Computed values

| compound | functional | remark | thermodynamic threshold energy at 0 K [eV] |
|---|---|---|---|
| gas-phase dissociative ionization e⁻ + HfCpCl3 → HfCpCl2 + Cl⁺ + 2 e⁻ | B2GP-PLYP-D3(BJ)//ωB97X-D3(BJ) | not checked against measurements | 17.99 |
| reaction PO(OH)2(g) + e⁻ → P(OH)2⁺(g) + O⁻(g) + e⁻ | ωB97M-V//ωB97X-D3(BJ) | not checked against measurements | 10.86 |
| reaction RuF(OH)(g) + e⁻ → Ru(OH)⁺(g) + F⁻(g) + e⁻ | r²SCAN-D4//ωB97X-D3(BJ) | not checked against measurements | 9.64 |
| the gas-phase dissociative electron attachment e⁻ + B(O)H → BH⁻ + O | B2GP-PLYP-D3(BJ)//ωB97X-D3(BJ) | not checked against measurements | 9.49 |
| dissociative electron attachment to gas-phase TeO2(OH) yielding TeO(OH)⁻ + O | PBE0-D3(BJ)//ωB97X-D3(BJ) | not checked against measurements | 0.92 |
| the gas-phase dissociative electron attachment e⁻ + SnF4(PH3) → SnF4⁻ + PH3 | r²SCAN-D4//ωB97X-D3(BJ) | not checked against measurements | -1.92 |
| gas-phase EI fragmentation pathway SnCl3(NH2) + e⁻ → [SnCl3]⁺ + NH2 + 2e⁻ | PBE0-D3(BJ)//ωB97X-D3(BJ) | not checked against measurements | 11.58 |
| gas-phase EI fragmentation pathway WCl2(OH) + e⁻ → [WCl2]⁺ + OH + 2e⁻ | B2GP-PLYP-D3(BJ)//ωB97X-D3(BJ) | not checked against measurements | 12.82 |
| gas-phase dissociative electron attachment e⁻ + TiCpCl → TiCl + Cp⁻ | B2GP-PLYP-D3(BJ)//ωB97X-D3(BJ) | not checked against measurements | 2.88 |
| gas-phase ion-pair formation e⁻ + Co(MeCp)(CO) → Co(MeCp)⁻ + CO⁺ + e⁻ | B2GP-PLYP-D3(BJ)//ωB97X-D3(BJ) | not checked against measurements; spin-contaminated | 15.41 |
| the gas-phase ion-pair formation e⁻ + WF4 → WF3⁺ + F⁻ + e⁻ | r²SCAN-D4//ωB97X-D3(BJ) | not checked against measurements; a ground state's spin is unsure | 10.55 |
| gas-phase ion-pair formation e⁻ + RuMeCl → RuCl⁺ + CH3⁻ + e⁻ | B2GP-PLYP-D3(BJ)//ωB97X-D3(BJ) | not checked against measurements; a ground state's spin is unsure | 10.39 |
| gas-phase ion-pair formation e⁻ + SnMe3(OiPr) → SnMe3⁻ + OiPr⁺ (rearranged) + e⁻ | ωB97M-V//ωB97X-D3(BJ) | not checked against measurements | 7.57 |
| gas-phase dissociative electron attachment e⁻ + SiMe2Cl2 → SiMeCl2⁻ + CH3 | B2GP-PLYP-D3(BJ)//ωB97X-D3(BJ) | not checked against measurements | 1.78 |
| gas-phase ion-pair formation e⁻ + SeMeBr → SeBr⁻ + CH3⁺ + e⁻ | PBE0-D3(BJ)//ωB97X-D3(BJ) | not checked against measurements | 10.16 |
| the gas-phase dissociative ionization e⁻ + ScMe2(OH) → ScMe(OH)⁺ + CH3 + 2 e⁻ | r²SCAN-D4//ωB97X-D3(BJ) | not checked against measurements | 8.63 |